CsScO2 (No. 122); r2SCAN; electron mass (in the ab plane) 0.42 m_e; electron mass (along c) 0.40 m_e
ordered In3.75Ga0.25Sn (No. 123); r2SCAN; mean Bader charge (In) 0.05 e; mean Bader charge (Ga) -0.11 e; mean Bader charge (Sn) -0.16 e
PdCuAuGa (No. 47); r2SCAN; volume 15 Å³ per atom
ScPd2Ga2 (No. 59); r2SCAN; wavelength (dip in reflectance) 430 nm; reflectance (dip in reflectance) 41 %